Q: What does r2SCAN give for S substituting for O (4-fold site) in La3Ni2O6 (I4/mmm) (1 in 18)?
A: The length of lattice vector a is 4.031 Å, the c-axis lattice parameter is 19.49 Å, the mean dopant-site bond length (CN = 4) is 2.620 Å and the lattice volume change on a per-atom basis is 4.797 %.